First-principles data

Within r2SCAN+rVV10, C7H7BO3 [C2/c] is found to have a principal EFG component V$_{zz}$ at the B site of 3.02 ×10²¹ V/m², an EFG asymmetry parameter η at the B site of 0.38, a B quadrupolar coupling magnitude of 2.97 MHz and a highest pure quadrupole resonance frequency of boron of 1.52 MHz.
monoclinic Ca$_{3}$Ni$_{2}$Si$_{4}$ [C2/m, monoclinic] was studied in r2SCAN, where its principal EFG component V$_{zz}$ at the Ni site equals -2.94 ×10²¹ V/m², its EFG asymmetry parameter η at the Ni site equals 0.45, its Ni quadrupolar coupling magnitude equals 11.5 MHz and its highest pure quadrupole resonance frequency of nickel equals 5.95 MHz.